DFT results

Task: estimate the r2SCAN+rVV10//rev-vdW-DF2 result for AlH<sub>3</sub>(N(CH<sub>3</sub>)<sub>3</sub>)(ads) → AlH<sub>2</sub>(N(CH<sub>3</sub>)<sub>3</sub>)(ads) + H(ads) on Ni(111) (remark: this method puts whole depositions too far uphill).
Answer: Δ<sub>r</sub>E for separately adsorbed species -0.17 eV

Task: estimate the r2SCAN+rVV10 result for a regular Si-O bond near the interface of SiO2 on Si(001) (0.7 Å into the amorphous SiO2 from interface 1, total charge 0, reaction: among the atoms of Si-O + H2, a step that breaks H-H and forms Si-H and O-H) (remark: one path at one site in one model; not checked against measurements).
Answer: reaction energy, ΔE 1.70 eV

Q: What does transition-state theory on PBEsol give for a single Rh adatom at a B-type step on Rh(111) with Zn in every other edge site (remark: the same calculation in r2SCAN+rVV10 missed its lab check on barriers; the adatom is metastable, as it's lower once it enters or rearranges the surface; the added element's arrangement is assumed)?
A: The rate constant k(25 °C) per path for hops along the step's lower edge is 70 s⁻¹, the rate constant k(100 °C) per path for hops along the step's lower edge is 8600 s⁻¹, the rate constant k(250 °C) per path for hops along the step's lower edge is 2.1e+06 s⁻¹ and the rate constant k(400 °C) per path for hops along the step's lower edge is 4.3e+07 s⁻¹.

Task: estimate the transition-state theory on rev-vdW-DF2//r2SCAN+rVV10 result for the reaction Hf(OiPr)4 → Hf(OiPr)3* + OiPr* (Hf(OiPr)4 = tetraisopropoxohafnium) at a full inhibitor layer of acetylacetone (enol) (bound by Hacac → C5H7O2* + ½ H2; 2.7 per nm²), less one molecule per cell, on bare Cu(111) (1.48 nm² cell, gas at 10 Pa) (remark: not checked against measurements; from a constrained structure, not a true saddle; the inhibitors move aside, over an unknown barrier; with estimated vibrations).
Answer: Arrhenius E<sub>a</sub> of the reaction from the adsorbed state at 250 °C 0.89 eV, log10 of the rate constant from the adsorbed state in s⁻¹ at 250 °C 4.5 and log10 of the one-way (forward) rate per site in s⁻¹ at 250 °C, with no reverse reaction -6.1

Q: What does rev-vdW-DF2//r2SCAN+rVV10 give for HfCl4 adsorbed on a full inhibitor layer of butyltrihydroxysilane (bound by Si(nBu)(OH)3 + H* → SiC4H11O2* + H2O; 2.8 per nm²), less one molecule per cell, on amorphous SiO<sub>2</sub> surface bearing 4.1 OH groups per nm² (surface cell area 1.45 nm²) (remark: not checked against measurements; one patch of a glass that a learned potential made; the slab has a lower form)?
A: The molecular ΔE<sub>ads</sub> (negative for binding) is -1.39 eV.

Q: What does r²SCAN give for an In atom (neighbours O at 2.02, 2.08, 2.11, 2.14 and 2.57 Å; nearest metal Zn at 3.06 Å; 5.0 Å from the defect) at an O vacancy (charge +1; the missing O was bonded to 2 In and 1 Ga; nearest metals In at 2.1 Å, Ga at 2.5 Å, In at 2.6 Å, Zn at 3.1 Å and In at 4.0 Å) in amorphous mixed oxide of indium, gallium and zinc in the atomic proportions 1:1:2 (remark: not checked against measurements; a learned potential made the glass; this method's Ga and In couplings were 30 to 70% too small in two measured radicals; the isotropic part lacks core polarization; this form is never the stable one in HSE06)?
A: The Fermi contact term for ¹¹⁵In is 58.5 MHz, the ¹¹⁵In A-tensor principal value (smallest by absolute value) is 57.3 MHz, the ¹¹⁵In hyperfine coupling tensor principal component (intermediate in magnitude) is 57.7 MHz and the largest-magnitude principal value of the ¹¹⁵In hyperfine tensor is 60.6 MHz.

Task: estimate the HISS result for an O vacancy near the interface of SiO2 on Si3N4 (1.5 Å into the amorphous SiO2 from interface 1, at a site bonded to 2 Si, Fermi level at the VBM of amorphous Si3N4, against O2 molecules) (remark: one site in one model; includes a wider rearrangement of the stack; not checked against measurements).
Answer: ΔE<sub>f</sub>, charge state 0 5.35 eV

Task: estimate the r2SCAN with a full core hole result for an O atom (neighbours Ga at 1.80 Å (which has 4 O), Zn at 1.90 Å (4 O), Zn at 2.01 Å (4 O); 1.72 Å from the defect) at an O vacancy (charge +2; the missing O was bonded to 1 In, 1 Ga and 1 Zn; nearest metals Zn at 1.7 Å, In at 2.3 Å, Ga at 2.3 Å, Ga at 3.3 Å and Zn at 3.5 Å) in amorphous InGaZnO4 of low density (4.75 g/cm³) (1 eV broadening, energy scale calibrated to ZnO's measured peak) (remark: not checked against measurements; a learned potential made the glass).
Answer: σ<sub>peak</sub> of the O K-edge absorption (single peak) 1.49 Mb

Q: What does r²SCAN give for the polar Pca2₁ phase of ZrO<sub>2</sub> with 6.25 cat.% Sc and compensating vacancies on 1.56% of O sites ((001) film, 0% biaxial strain, Zr<sub>30</sub>Sc<sub>2</sub>O<sub>63</sub> SQS cell, single domain, axis 1 = long axis, axis 3 ∥ P (fluorite reference)) (remark: not checked against measurements)?
A: The elastic tensor component C<sub>44</sub> is 79 GPa, the elastic tensor component C<sub>55</sub> is 76 GPa and the elastic tensor component C<sub>66</sub> is 110 GPa.

Task: estimate the r²SCAN result for the S_Ni substitution at the CSL Σ5 (310)[001] symmetric tilt boundary in CaF2-structured NiSi<sub>2</sub> (1 solute atom per 0.92 nm²) (remark: not checked against measurements; the fracture surfaces are metastable; the cut leaves faces that lie above the crystal's plain ones).
Answer: change in ideal work of separation per segregant atom, Rice-Wang thermodynamic model, segregant remaining at its as-fractured site (negative if embrittling) 0.39 eV, solute-induced change in work of separation, without solute migration to a more stable surface site 0.07 J/m² and free-surface segregation energy ΔE<sub>seg</sub>^FS in NiSi<sub>2</sub>, relative to the solute on a substitutional bulk site, with the solute where cleavage leaves it (negative = segregation favored) -2.24 eV

Task: estimate the r²SCAN result for Mo at the Rh(111)/TiN(111) coincidence interface with Ti-terminated TiN (optimal segregation site, A = 1.00 nm² per solute, coincidence lattice of 16:13 surface meshes, azimuthal rotation 13.9°, TiN strained by -0.4% and -0.4%) (remark: an idealized interface, with no sites tried inside the TiN).
Answer: shortest Mo–Rh interatomic distance involving the solute 2.63 Å, Bader charge of the Mo solute 1.05 e, m<sub>Hirshfeld</sub> of the Mo solute 0.00 Bohr magnetons and Voronoi cell volume of the Mo solute 13.7 Å³

Task: estimate the ωB97X-D3(BJ) result for the gas-phase ligand exchange Rh(C2H4)2(acac) + AlH3 → RhH(C2H4)2 + AlH2(acac) (acac: acetylacetonate).
Answer: Rh–H internuclear separation for the new bond in the first-listed product 1.50 Å, Mayer bond order of the first product's new rhodium–hydrogen bond 0.97, Hirshfeld charge q(Rh) in the first product 0.31 e, d(Al–O) of the new bond in the second product 1.84 Å, MBO of the newly formed Al–O bond in product 2 1.38 and Hirshfeld partial charge q(Al) in the second product 0.41 e

Task: estimate the PBEsol on rescaled r2SCAN geometries result for a free-standing 1.2 nm diameter [100] nanowire of PtAl (space group P2<sub>1</sub>3) (wire stoichiometry Al<sub>19</sub>Pt<sub>19</sub>, 38 atoms in the 1D unit cell) (remark: this method missed its lab check on elements' work functions).
Answer: work function 4.78 eV

Task: estimate the binary-encounter-Bethe (BEB) theory on Hartree-Fock orbitals with an ωB97M-V threshold result for gaseous InH3(OH2) (name: aquatrihydridoindium) (remark: not checked against measurements).
Answer: total cross section for ionization by electron impact at 10 eV 0.00477 Å², total cross section for ionization by electron impact at 12 eV 0.730 Å², total cross section for ionization by electron impact at 15 eV 1.79 Å², total cross section for ionization by electron impact at 20 eV 3.41 Å², total cross section for ionization by electron impact at 30 eV 5.57 Å² and total cross section for ionization by electron impact at 50 eV 7.41 Å²

Q: What does r2SCAN-D4//ωB97X-D3(BJ) give for the reactant complex of the gas-phase reaction Hf(MeCp)2(CH3)2 + Si(OH)2(OSiH3)2 → Hf(OSi(OH)(OSiH3)2)(MeCp)(CH3)2 + MeCpH (singlet; second reactant: a molecular model of a geminal silanol; surface modeled: silica; MeCpH: 1-methylcyclopentadiene) (remark: not checked against measurements)?
A: The H − H(separated reactants) at 298 K is -29.1 kJ mol⁻¹.

Task: estimate the PBEsol on r2SCAN+rVV10 geometries result for a free-standing (001) film of 6 cation layers cut from β (C2/m) Ga2O3 (indexed on a 12.2 × 3.0 × 5.8 Å cell, 2×1 cell, with 1 NH3 taken up on each face per 37 Å² cell) (remark: not checked against measurements).
Answer: E<sub>surf</sub> (mean of both faces, relative to the crystal and free NH3 at 0 K) 0.56 J/m², energy relative to the bulk β (C2/m) phase and free NH3 at 0 K 108.0 meV per cation and E<sub>ads</sub> per NH<sub>3</sub> on the clean slab (negative if exothermic) -2.000 eV